r2SCAN+rVV10 shifted to the HSE06 gap gives C12H12O4 [P2_1] a refractive index at 589 nm (along b) of 1.62, a refractive index at 589 nm (at 43° from a) of 1.90 and a refractive index at 589 nm (at 33° from c) of 2.41.
r2SCAN shifted to the HSE06 gap gives AcTiTaO6 [C2] a refractive index at 589 nm (nearly perpendicular to the bc plane) of 2.04, a refractive index at 589 nm (along b) of 2.11 and a refractive index at 589 nm (at 8° from c) of 2.12.